DFT results

ZrFeSi$_{2}$ (zirconium iron silicide) (space group Cmce, #64) / r2SCAN meta-GGA / ΔE$_{f}$ -0.61 eV atom⁻¹
Ba4SrAu2 (space group Ima2) / r2SCAN meta-GGA / density of states at the Fermi energy including spin-orbit interaction 0.75 per eV per atom
Al$_{2}$CuIr$_{2}$FeTi$_{2}$ (space group P$\bar{4}$m2, #115) / r2SCAN meta-GGA / volume 13.7 Å3/atom
Mn$_{2}$PaNbO$_{8}$ (manganese protactinium niobium oxide) (space group P1, #1) / r²SCAN+U / volume 11.1 Å3/atom